Compound & Symmetry & Theory & Effective mass of electrons [m_e] \\
\hline
NaPbBrF$_2$ & P4mm, tetragonal & r²SCAN & 0.52 \\
TlBr2 & I41/a & r2SCAN+rVV10 & 0.83 \\
C$_9$H$_{10}$BrNO$_4$S & P$\bar{1}$, triclinic & r2SCAN+rVV10 & 6.50 \\
TiSnO3 & P21/m & r2SCAN+rVV10 & 3.60 \\
Au$_2$SiTe$_3$ & Cc, monoclinic & r2SCAN+rVV10 & 0.60 \\
C$_6$H$_4$F$_2$O & P2$_1$2$_1$2$_1$, orthorhombic & r2SCAN+rVV10 & 4.20 \\
Ba$_2$VH$_6$ & Fm$\bar{3}$m, cubic & r²SCAN & 0.92 \\
MnH2P4O12 & P2_1/c, no. 14 & r2SCAN+U & 0.53 \\
Na$_2$In$_2$GeSe$_6$ & Cc, monoclinic & r2SCAN+rVV10 & 0.37 \\
beta-Mg$_2$P$_2$O$_7$ & C2/m, monoclinic & r²SCAN & 0.48 \\
C$_6$H$_{18}$AsCl$_2$NSi$_2$ & P$\bar{1}$, triclinic & r2SCAN+rVV10 & 3.70 \\
C12H10N2S6 & P-1 & r2SCAN+rVV10 & 11.00 \\
Li2MnGeBr6 & R3 & r2SCAN+U+rVV10 & 2.10 \\
Rb$_4$Cd$_3$F$_{10}$ & I4/mmm, tetragonal & r²SCAN & 0.52 \\
Ag$_2$MnF$_6$ & P$\bar{3}$, trigonal & r2SCAN+U & 1.80 \\
Cs$_3$Mo$_4$O$_4$(PO$_4$)$_3$ & P1, triclinic & r2SCAN+U & 9.60 \\